First-principles data

Crystal & Symmetry & Case & Method & ρ × λ parallel to the c axis [10⁻¹⁶ Ω m²] \\
\hline
tetragonal YCu₃Ge & P4mm & fixed YPt₃Ge cell & DFT (r2SCAN) & 11.62 \\